First-principles data

We ran r2SCAN+rVV10 with HSE06 band edges on a vacant Ba site (VBa) in hexagonal antiperovskite Ba$_{3}$SbN and found that its zero-phonon transition energy for electron capture by the q = +2 defect is 1.11 eV, its lattice relaxation energy for electron capture by the +2 charge state is 0.75 eV, its average vibrational quantum for electron capture by a centre of charge +2 is 21 meV and its classical nonradiative multiphonon (NMP) barrier for electron capture in charge state +2 is 0.05 eV.

When a substitutional Cr impurity at the In site (CrIn) in zinc-blende InP (space group F$\bar{4}$3m) is calculated with DFT-HSE06, the zero-phonon line (ZPL) for hole capture at q = -1 is 0.81 eV, the E$_{rel}$ (h⁺ capture at q = -1) is 0.17 eV, the mean phonon energy ħω for hole capture at q = -1 is 26 meV, the luminescence peak if a centre of charge -1 captures a hole radiatively is 0.65 eV and the emission FWHM at 300 K for hole capture in charge state -1 is 0.23 eV.

We ran DFT-HSE06 on substitutional Mg (MgSi) in diamond cubic Si and found that its zero-phonon line (ZPL) for hole capture at q = -1 is 0.60 eV, its E$_{rel}$ (h⁺ capture at q = -1) is 0.10 eV, its mean phonon energy ħω for hole capture at q = -1 is 42 meV, its luminescence peak if a centre of charge -1 captures a hole radiatively is 0.49 eV and its emission FWHM at 300 K for hole capture in charge state -1 is 0.19 eV.

When a substitutional Nb impurity at the Hf site (NbHf) in Li$_{2}$HfO$_{3}$ (space group C2/c) is calculated with r2SCAN with HSE06 band edges, the zero-phonon line (ZPL) for hole capture at q = 0 is 4.43 eV, the E$_{rel}$ (h⁺ capture at q = 0) is 1.12 eV, the mean phonon energy ħω for hole capture at q = 0 is 84 meV, the lower bound on the Huang–Rhys factor S for hole capture in charge state 0 is 13.4, the classical energy barrier for hole capture by multiphonon emission at charge 0 is 2.44 eV and the luminescence peak if a centre of charge 0 captures a hole radiatively is 3.31 eV.